DFT results

crystal  system  theory  remark  result
slab model of the orthorhombic Pca21 HfO₂ (101) surface (free-standing, 8 cation layers)  spontaneous polarization along c, positive termination takes up 1 OH⁻ and negative termination 1 H⁺, both per 36 Å²  r2SCAN+rVV10  not checked against measurements; sensitive to the arrangement of H; the k-mesh can miss a band edge  electron affinity (from the bulk band edge, polarization's positive face) 1.45 eV; electron affinity (from the bulk band edge, polarization's negative face) 1.25 eV
unsupported (011) nanosheet comprising 8 cationic layers of m-ZrO₂ (P21/c)  1 NH₃ adsorbed on each surface per 38 Å² cell  r2SCAN+rVV10  not checked against measurements; sensitive to the arrangement of H; the k-mesh can miss a band edge  electron affinity (from the bulk band edge, mean of both faces) 1.96 eV